| Crystal | Space group | Functional | ΔHf [eV per atom] |
|---|---|---|---|
| SrZnP | Pnma | DFT (r2SCAN) | -0.82 |
| Ti3SnN2 | P6_3/mmc | DFT (r2SCAN) | -1.40 |
| CaScF5 | Immm | DFT (r2SCAN) | -4.20 |
| Y2Rh12Ge7 | P-6 | DFT (r2SCAN) | -0.75 |
| Mn3FeP4 | Pm | DFT (r2SCAN) | -0.53 |
| La3GaC | C2/m | DFT (r2SCAN) | -0.36 |
| LaIn2 | Imma | DFT (r2SCAN) | -0.67 |
| BaIn2ThBr8 | Pmmm | r²SCAN+rVV10 | -1.64 |
| Ba2Y2Zn8O13 | Cm | DFT (r2SCAN) | -2.24 |
| HfCrAl | Amm2 | DFT (r2SCAN) | -0.25 |
| Ba3ZnIn | P21/c | DFT (r2SCAN) | -0.26 |
| PuTiI4 | C2/m | r²SCAN+U+rVV10 | -1.18 |